takedaite (B2Ca3O6); PBEsol, quasi-harmonic to first order; average linear thermal expansion coefficient at room temperature (PBEsol) 17.5 ppm/°C; average α_L (PBEsol, 300–1000 K) 19.1 ppm/°C; mode-averaged Grüneisen parameter at room temperature calculated with the PBEsol functional 1.68; PBEsol thermal pressure coefficient at room temperature 4.18 MPa/K
ordered Sr0.5Ca0.5In2As2(0001) slab [P-3m1]; r2SCAN; specific surface energy 0.87 J/m²
Pt2Sb2SnTe [P2_1]; r2SCAN+rVV10; mass density 10.66 g/cm^3; formation energy ΔE_cp relative to the most competing phases 3 meV atom⁻¹; E_coh 4.52 eV per atom
GeMgP2 [I-42d]; r2SCAN; G 35 GPa; E-modulus 90 GPa
BPtRh5Zr2 [I4mm]; r2SCAN; G 101 GPa; E-modulus 267 GPa
tetragonal GeP; r2SCAN; G 59 GPa; E-modulus 144 GPa
Cl8S14Sn4W7 [P3]; r2SCAN+rVV10; mean atomic volume 23.4 A^3/atom
ordered Ge0.75Si0.25O2 [Cmmm]; PBEsol; mass density 5.74 g/cm^3; formation energy ΔE_cp relative to the most competing phases 32 meV atom⁻¹